Calculated properties

[r²SCAN] (112̄0) GaZnAsS surface in #160, top layer GaZnAsS, then GaZnAsS, from the bulk band edges: ionization energy = 5.32 eV
[r2SCAN with HSE06 band edges] sinoite (disilicon dinitride oxide), tin dopant on a silicon site, optimal growth conditions for forming the defect: formation energy with Fermi level at valence band top (charge +1) = 2.63 eV, formation energy with Fermi level at valence band top (charge 0) = 3.05 eV, formation energy with Fermi level at valence band top (charge -1) = 8.05 eV, formation energy with Fermi level at valence band top (charge -2) = 12.52 eV, formation energy with Fermi level at valence band top (charge -3) = 19.25 eV, formation energy with Fermi level at valence band top (charge -4) = 25.93 eV
[r²SCAN] Cu₄Y₃Ge₄ in #71, dilute Co solute (remark: it replaces Cu): heat of solution at saturation = 0.23 eV, change of volume = -0.7 Å³ per solute atom, solute moment = 1.7 μB
[HSE] (103) K₂Mn(SO₄)₂·2H₂O surface in #2, top layer O₄H, then OH, from the bulk band edges: electron affinity = 0.94 eV
[r²SCAN] (201̄) NaCu₂Se₂O₁₀H₂ surface in #12, top layer O, then O, Se and H: surface energy = 0.38 J/m²
[r²SCAN] (011) Hf₃C₂N surface in #71, top layer half a plane of N, then Hf: work function = 3.58 eV
[r²SCAN] BaPtAs2 in Cmcm, (001) surface, ending in BaPtAs2 over BaPtAs2: work function = 3.43 eV
[r²SCAN] CaSi2O5 in P-1, neutral Si vacancy, site 2i at 0.37 0.3 0.93, Si-rich: formation energy = 12.49 eV
[r2SCAN with HSE06 band edges] Ta₃La₂O₈S₂ in #58, oxygen vacancy, at (0.13, 0.55, 0), Wyckoff 4g, synthesis conditions most conducive to this defect (remark: further charges may be stable): formation energy with Fermi level in mid gap = 1.86 eV
[r²SCAN] InGaZnO₄ (indium gallium zinc oxide) in #10, defect pair of an interstitial fluorine atom and an aluminum dopant on a gallium site, ordered alloy (remark: Al_Ga–F_i can rearrange into a lower defect): transition level above valence band (0/-1) = 0.25 eV
[HSE] (010) ordered SrTe₀.₇₅Se₀.₂₅ surface in #13, top layer Sr₂Te₂, then Sr₂TeSe, from the bulk band edges: ionization energy = 5.06 eV
[r2SCAN+rVV10] YOI in P4/nmm: calculated least direct gap = 4.17 eV, calculated band gap with spin-orbit coupling = 3.59 eV